Si(100)-(2×1), with one F on each dimer atom, etch step (*Si)GeF3 + *Si-F → *Si + *Si + GeF4(g) (GeF4 leaving, with a neighbour's F; once the site has reacted with 2 F2; Ge in place of the reacting Si atom), 1.18 nm² cell by transition-state theory on r²SCAN+rVV10 (remark: this method missed its lab check on barriers) → log10 of the rate constant of crossing the barrier in s⁻¹ (25 °C) -28.0, log10 of the rate constant of crossing the barrier in s⁻¹ (250 °C) -10.1, log10 of the rate constant of crossing the barrier in s⁻¹ (600 °C) -0.6
(0001)-oriented α-Al2O3 with a hydroxylated surface, 15.3 bridge-bonded OH per nm², reaction O-H* + Mo(NtBu)2(NMe2)2 → O-Mo(NtBu)2(NMe2)* + HNMe2 (first ligand exchange), 1.37 nm² slab cell by transition-state theory on ωB97M-V//r²SCAN+rVV10 (remark: r2SCAN+rVV10 missed its lab check on barriers) → log10 of the rate constant of crossing the barrier in s⁻¹ (from the adsorbed state, 100 °C) 0.4, log10 of the rate constant of crossing the barrier in s⁻¹ (from the adsorbed state, 200 °C) 2.7, log10 of the rate constant of crossing the barrier in s⁻¹ (from the adsorbed state, 300 °C) 4.2, log10 of the rate constant of crossing the barrier in s⁻¹ (from the adsorbed state, 400 °C) 5.3
hydroxylated hexagonal La2O3(0001) surface with 10.0 OH/nm², reaction O-H* + O-Hf(C5H5)(NMe2)2* → (O)2Hf(C5H5)(NMe2)* + HNMe2 (later ligand exchange; following O-H* + HfCp(NMe2)3 → O-Hf(C5H5)(NMe2)2* + HNMe2; the grafted Hf is bonded to one O and one OH of the surface), 1.20 nm² slab cell by transition-state theory on ωB97M-V//r²SCAN+rVV10 (remark: r2SCAN+rVV10 missed its lab check on barriers; the products lie above the transition state) → log10 of the rate constant of crossing the barrier in s⁻¹ (100 °C) 9.1, log10 of the rate constant of crossing the barrier in s⁻¹ (200 °C) 9.9, log10 of the rate constant of crossing the barrier in s⁻¹ (300 °C) 10.4, log10 of the rate constant of crossing the barrier in s⁻¹ (400 °C) 10.8
otherwise clean Si0.75Ge0.25(001)-(2×1) coherently strained to Si (−1.0% strain), reaction Cl* + H* → HCl(g) (recombinative desorption) at neighbouring atoms of two dimers in one row (Ge-Cl and Ge-H), 2.36 nm² slab cell by transition-state theory on r²SCAN+rVV10 (remark: this method missed its lab check on barriers; one random arrangement of the alloy; the products lie above the transition state; the saddle may be that of another motion) → log10 of the rate constant of crossing the barrier in s⁻¹ (400 °C) 3.7, log10 of the rate constant of crossing the barrier in s⁻¹ (600 °C) 6.2, log10 of the rate constant of crossing the barrier in s⁻¹ (800 °C) 7.7, log10 of the rate constant of crossing the barrier in s⁻¹ (1000 °C) 8.8
hydroxylated α-cristobalite SiO2(101) with 4.9 single silanols per nm², reaction O-HfCl3* + H2O + H2O → O-HfCl2(OH)* + HCl + H2O (co-reactant's ligand exchange; following O-H* + HfCl4 → O-HfCl3* + HCl; the grafted Hf is bonded to one O and one OH of the surface), 1.63 nm² slab cell by transition-state theory on ωB97M-V//r²SCAN+rVV10 (remark: r2SCAN+rVV10 missed its lab check on barriers; a lower path may exist; the products lie above the transition state; the saddle may be that of another motion) → log10 of the rate constant of crossing the barrier in s⁻¹ (from the adsorbed state, 100 °C) -5.6, log10 of the rate constant of crossing the barrier in s⁻¹ (from the adsorbed state, 200 °C) -1.7, log10 of the rate constant of crossing the barrier in s⁻¹ (from the adsorbed state, 300 °C) 0.9, log10 of the rate constant of crossing the barrier in s⁻¹ (from the adsorbed state, 400 °C) 2.7
clean Si0.5Ge0.5(001)-(2×1) strained to Si (−2.0%), reaction PH3(g) → PH2* + H* (dissociative adsorption) at the two atoms of one dimer (bare Ge and bare Ge), 2.36 nm² slab cell by transition-state theory on r²SCAN+rVV10 (remark: this method missed its lab check on barriers; one random arrangement of the alloy; the adsorbed state is at another site) → log10 of the rate constant of crossing the barrier in s⁻¹ (from the adsorbed state, 400 °C) 4.2, log10 of the rate constant of crossing the barrier in s⁻¹ (from the adsorbed state, 600 °C) 6.1, log10 of the rate constant of crossing the barrier in s⁻¹ (from the adsorbed state, 800 °C) 7.3, log10 of the rate constant of crossing the barrier in s⁻¹ (from the adsorbed state, 1000 °C) 8.2
β-Si3N4(0001) surface with 6.0 NH2/nm² and 6.0 NH/nm², reaction N-Hf(NEtMe)3* + NH3 → N-Hf(NH2)(NEtMe)2* + HNEtMe (co-reactant's ligand exchange; following N-H* + Hf(NEtMe)4 → N-Hf(NEtMe)3* + HNEtMe; the grafted Hf is bonded to one NH and one NH2 of the surface), 1.50 nm² slab cell by transition-state theory on HSE06-D3(BJ)//r²SCAN+rVV10 (remark: r2SCAN+rVV10 missed its lab check on barriers) → log10 of the rate constant of crossing the barrier in s⁻¹ (from the adsorbed state, 300 °C) 5.3, log10 of the rate constant of crossing the barrier in s⁻¹ (from the adsorbed state, 400 °C) 6.5
bare monoclinic HfO2(001), etch step PF3(g) → F (on 2 Hf) + PF2 (on 1 Hf and 1 O) (PF3 breaking its P-F bond), 1.06 nm² cell by transition-state theory on HSE06-D3(BJ)//r²SCAN+rVV10 (remark: not checked against measurements; the surface is metastable, as it has a lower form) → log10 of the rate constant of crossing the barrier in s⁻¹ (from the adsorbed state, 25 °C) 11.4, log10 of the rate constant of crossing the barrier in s⁻¹ (from the adsorbed state, 250 °C) 11.7, log10 of the rate constant of crossing the barrier in s⁻¹ (from the adsorbed state, 600 °C) 11.9
W(110) with a terrace Br density of 0.9 per nm², etch step *W + *Br → WBr(g) (the W is an adatom, and takes Br from the terrace), lateral cell area of 1.13 nm² by transition-state theory on r²SCAN+rVV10 (remark: not checked against measurements; a higher saddle may lie on the way; the products lie above the transition state) → log10 of the rate constant of crossing the barrier in s⁻¹ (25 °C) 4.6, log10 of the rate constant of crossing the barrier in s⁻¹ (250 °C) 8.1, log10 of the rate constant of crossing the barrier in s⁻¹ (600 °C) 9.9
4H-SiC(0001):H (1 H per top Si), etch step (*C)2SiF2 + HF(g) + H2O(g) → (*C)SiF3 + *CH + H2O(g) (HF breaking the Si-C back bond, with H2O as the proton's relay; once the site has reacted with 1 HF), periodic slab with a lateral area of 0.98 nm² by transition-state theory on HSE06-D3(BJ)//r²SCAN+rVV10 (remark: r2SCAN+rVV10 missed its lab check on barriers; on the hexagonally stacked one of this polytype's two terraces) → log10 of the rate constant of crossing the barrier in s⁻¹ (from the adsorbed state, 25 °C) -31.9, log10 of the rate constant of crossing the barrier in s⁻¹ (from the adsorbed state, 250 °C) -13.9, log10 of the rate constant of crossing the barrier in s⁻¹ (from the adsorbed state, 600 °C) -4.5
hydroxylated monoclinic ZrO2(-111), with 4.5 bridging OH per nm², reaction O-H* + O-Hf(C5H5)(NMe2)2* → (O)2Hf(C5H5)(NMe2)* + HNMe2 (later ligand exchange; following O-H* + HfCp(NMe2)3 → O-Hf(C5H5)(NMe2)2* + HNMe2; the grafted Hf is bonded to two O of the surface), 1.33 nm² cell by transition-state theory on HSE06-D3(BJ)//r²SCAN+rVV10 (remark: r2SCAN+rVV10 missed its lab check on barriers) → log10 of the rate constant of crossing the barrier in s⁻¹ (100 °C) 7.6, log10 of the rate constant of crossing the barrier in s⁻¹ (200 °C) 8.6, log10 of the rate constant of crossing the barrier in s⁻¹ (300 °C) 9.2, log10 of the rate constant of crossing the barrier in s⁻¹ (400 °C) 9.6
Ru(0001) with 1.0 F per nm² on its terrace, etch step *RuO + *F → RuOF(g) (the Ru is an adatom, and takes F from the terrace), 1.01 nm² cell by transition-state theory on rev-vdW-DF2//r²SCAN+rVV10 (remark: not checked against measurements; a higher saddle may lie on the way; the products lie above the transition state; the saddle may be that of another motion) → log10 of the rate constant of crossing the barrier in s⁻¹ (25 °C) 7.7, log10 of the rate constant of crossing the barrier in s⁻¹ (250 °C) 10.0, log10 of the rate constant of crossing the barrier in s⁻¹ (600 °C) 11.3
H-covered Ge(001)-2×1, reaction H* + H* → H2(g) (recombinative desorption) at the two atoms of one dimer (Ge-H and Ge-H), 2.56 nm² cell by transition-state theory on HSE06-D3(BJ)//r²SCAN+rVV10 with a ωB97M-V cluster correction (remark: r2SCAN+rVV10 missed its lab check on barriers) → log10 of the rate constant of crossing the barrier in s⁻¹ (300 °C) -7.7, log10 of the rate constant of crossing the barrier in s⁻¹ (400 °C) -4.5, log10 of the rate constant of crossing the barrier in s⁻¹ (500 °C) -2.1
AlN(10-10), outermost Al atoms each bonded to one NH2, outermost N atoms each bonded to one H, reaction N-H* + SiH(NMe2)3 → N-SiH(NMe2)2* + HNMe2 (first ligand exchange), 0.93 nm² slab cell by transition-state theory on HSE06-D3(BJ)//r²SCAN+rVV10 (remark: r2SCAN+rVV10 missed its lab check on barriers; other bonds change too) → log10 of the rate constant of crossing the barrier in s⁻¹ (from the adsorbed state, 100 °C) -3.9, log10 of the rate constant of crossing the barrier in s⁻¹ (from the adsorbed state, 200 °C) -0.5, log10 of the rate constant of crossing the barrier in s⁻¹ (from the adsorbed state, 300 °C) 1.7, log10 of the rate constant of crossing the barrier in s⁻¹ (from the adsorbed state, 400 °C) 3.2
amorphous InGaZnO4 with 6.9 OH/nm², reaction O-AlMeCl* + H2O → O-AlCl(OH)* + CH4 (co-reactant's ligand exchange; following O-H* + AlMe2Cl → O-AlMeCl* + CH4; the grafted Al is bonded to one O and one OH of the surface), 1.16 nm² slab cell by transition-state theory on rev-vdW-DF2//r²SCAN+rVV10 (remark: r2SCAN+rVV10 missed its lab check on barriers; a higher saddle may lie on the way; one patch of a glass that a learned potential made; other bonds change too; the barrier may be largely the molecule's release from another site) → log10 of the rate constant of crossing the barrier in s⁻¹ (from the adsorbed state, 300 °C) 3.0, log10 of the rate constant of crossing the barrier in s⁻¹ (from the adsorbed state, 400 °C) 4.5
Si(001)-(2×1) with spectator H adatoms and a single Sb atom in the closest equivalent top-layer site without a direct bond to the reaction site, reaction SiH2Cl2(g) → SiH2Cl* + Cl* (dissociative adsorption) at the two atoms of one dimer (bare Si and bare Si), no Sb–H bond, A = 2.36 nm² by transition-state theory on rev-vdW-DF2//r²SCAN+rVV10 (remark: r2SCAN+rVV10 missed its lab check on barriers) → log10 of the rate constant of crossing the barrier in s⁻¹ (from the adsorbed state, 800 °C) 11.5, log10 of the rate constant of crossing the barrier in s⁻¹ (from the adsorbed state, 1000 °C) 11.5